Simulation summary

RuAl(110) (clean surface), surface Al atom (bonded to 6 Ru and 3 Al, and to Co of the adsorbate; level with the adsorbate-free surface's top heavy atom; one of 2 alike) beside intact adsorbed CoCp2, surface coverage 1.00 nm⁻²
functional: r2SCAN+rVV10
remark: partly dissociated, with a bond stretched by over 18%; at best metastable, as a reacted form is lower
d_min(Al–Ru): 2.56 Å
longest Al–Ru bond length: 2.70 Å
smallest bonded Al–Al distance: 2.90 Å
longest Al–Al bond length: 3.00 Å
interatomic distance of the Al-Co bond (substrate to adsorbate): 2.60 Å